Calculated properties

| crystal | symmetry | system | theory | remark | formation energy [eV] |
|---|---|---|---|---|---|
| In7AlSb8 | P1 | neutral Sb vacancy (site 4 of 8), 32-atom cell, from the pure elements | DFT-HSE06 | doubtful: it includes the strain energy of another functional's geometry | 3.32 |
| Hf2Nb2CN3 | P4/mmm | neutral Hf-on-Nb antisite, 32-atom cell, from the pure elements | DFT-HSE06 | doubtful: it includes the strain energy of another functional's geometry | -1.51 |
| Au2Cu4Sn5Bi | No. 156 | neutral Sn vacancy (V_Sn) (site 3 of 5), 36-atom cell, chemical potentials of the pure elements | PET-MAD-S 1.6 (machine-learned potential) | - | 1.27 |
| ordered Ti5Ge1.5Si1.5 | No. 38 | neutral Ti vacancy (V_Ti) (next to 2 Ge, 3 Si and 10 Ti), 32-atom cell, chemical potentials of the pure elements | r2SCAN+SOC | doubtful: it includes the strain energy of another functional's geometry | 3.45 |
| ScTiPd2 | P4/mmm | neutral Pd vacancy, 32-atom cell, from the pure elements | PET-OMAD-S (machine-learned potential) | - | 2.07 |
| ordered Hf0.5Zr0.5N | No. 187 | neutral N vacancy (V_N), 48-atom cell, chemical potentials of the pure elements | DFT-r2SCAN | - | 3.65 |
| Mo12PtGe3 | No. 47 | neutral Mo vacancy (V_Mo) (site 3 of 5), 32-atom cell, chemical potentials of the pure elements | PET-OMat-S (machine-learned potential) | - | 2.19 |
| BaRh2Zn2 | No. 139 | neutral Ba vacancy (V_Ba), 25-atom cell, chemical potentials of the pure elements | optPBE-vdW | doubtful: it includes the strain energy of another functional's geometry | 3.13 |
| molybdenum tetrabromide | No. 12 | neutral Br vacancy (V_Br) (site 1 of 3), Mo-rich limit, 30-atom supercell | MACE-MPA-0 (machine-learned potential) | doubtful: it includes the strain energy of another functional's geometry | 1.54 |
| ordered PbS0.75Se0.25 | No. 65 | neutral S on the Pb site (S_Pb) (next to 4 S and 2 Se), 32-atom cell, chemical potentials of the pure elements | rVV10 | doubtful: it includes the strain energy of another functional's geometry | 2.68 |
| Mg3ZrIr4 | No. 229 | neutral Ir on the Zr site (Ir_Zr), 32-atom cell, chemical potentials of the pure elements | DFT-r2SCAN | doubtful | 3.67 |
| In4PAsSb2 | No. 121 | neutral P interstitial (P_i), 32-atom cell, chemical potentials of the pure elements | BEEF-vdW | doubtful: it includes the strain energy of another functional's geometry | 2.22 |
| Sr4Sb3 | No. 220 | neutral Sb vacancy (V_Sb), Sr-rich limit, 28-atom supercell | DFT-HSE06 | doubtful: it includes the strain energy of another functional's geometry | -2.59 |
| CdZnSeTe | No. 24 | neutral Te vacancy (V_Te) (site 1 of 2), 32-atom cell, chemical potentials of the pure elements | r2SCAN+SOC | doubtful: it includes the strain energy of another functional's geometry | 3.09 |
| La2CdZnAs2O2 | No. 115 | neutral O interstitial (O_i), 32-atom cell, chemical potentials of the pure elements | r2SCAN+rVV10 | - | -2.01 |
| Ir8Co | No. 139 | neutral Ir vacancy (V_Ir) (next to 2 Co and 10 Ir), Ir-rich limit, 27-atom supercell | MACE-MPA-0 (machine-learned potential) | - | 2.13 |
| V3Fe3Al2 | R3m | neutral V-on-Al antisite (next to 7 Fe and 7 V), 32-atom cell, from the pure elements | DFT-PBEsol | - | 0.68 |
| Sc3InAl2N6 | No. 164 | neutral In on the Al site (In_Al), 48-atom cell, chemical potentials of the pure elements | DFT-PBEsol | - | 3.37 |
| CdZn7S6Se2 | P3m1 | neutral Li interstitial, 48-atom cell, from the pure elements | SevenNet-0+D3(BJ) (machine-learned potential) | - | -0.82 |
| TlPdF3 | No. 221 | neutral Tl vacancy (V_Tl), 40-atom cell, chemical potentials of the pure elements | r2SCAN+SOC | - | 1.60 |
| SnSi11 | P31m | neutral Si interstitial, 36-atom cell, Sn-rich | DFT (LDA) | doubtful: it includes the strain energy of another functional's geometry | 2.52 |
| TlCuMnSe2 | No. 119 | neutral Mn on the Cu site (Mn_Cu), 25-atom cell, chemical potentials of the pure elements | DFT-PBEsol | not the ground state | 0.82 |
| ordered Pt2Ge0.5Si0.5 | No. 123 | neutral Si vacancy (V_Si), 24-atom cell, chemical potentials of the pure elements | DFT-HSE06 | doubtful: it includes the strain energy of another functional's geometry | 3.48 |
| ordered GaSe0.5S0.5 | No. 160 | neutral S vacancy (V_S), 28-atom cell, chemical potentials of the pure elements | r2SCAN+D3(BJ) | - | 3.60 |
| InGa2As3 | No. 25 | neutral Ga vacancy (V_Ga) (site 2 of 3), 24-atom cell, chemical potentials of the pure elements | MS0 | doubtful: it includes the strain energy of another functional's geometry | 3.34 |
| YMn4Al8 | No. 139 | neutral Y on the Al site (Y_Al) (12-fold site), 26-atom cell, chemical potentials of the pure elements | DFT-HSE06 | doubtful: it includes the strain energy of another functional's geometry | 2.90 |
| ordered PbS0.625Se0.375 | No. 6 | neutral Pb vacancy (V_Pb) (site 1 of 8), 32-atom cell, chemical potentials of the pure elements | DFT-HSE06 | doubtful: it includes the strain energy of another functional's geometry | 2.70 |
| LiSr4B3N6 | No. 229 | neutral N vacancy (V_N), 28-atom cell, chemical potentials of the pure elements | DFT-PBEsol | - | 3.86 |
| BaAg2F8 | No. 97 | neutral Ag vacancy (V_Ag), 33-atom cell, chemical potentials of the pure elements | SevenNet-0 (machine-learned potential) | doubtful: it relaxed to a cell whose proportions differ from the given one's by over 8% | 5.68 |
| Cu2TeBr6 | R-3 | neutral Cu vacancy, 36-atom cell, from the pure elements | SevenNet-0+D3(BJ) (machine-learned potential) | - | 0.04 |
| ordered InP0.6Sb0.4 | No. 5 | neutral Sb on the P site (Sb_P) (site 1 of 2), 30-atom cell, chemical potentials of the pure elements | DFT (LDA) | doubtful: it includes the strain energy of another functional's geometry | 0.13 |
| Ti2CoNiSi2 | No. 26 | neutral Co on the Ni site (Co_Ni), 24-atom cell, chemical potentials of the pure elements | mBEEF | doubtful: it includes the strain energy of another functional's geometry | 0.20 |